Calculated properties

DFT-HSE06 predicts that Cs4RbAuO2Se (P4/mmm) has a computed band gap of 2.3 eV.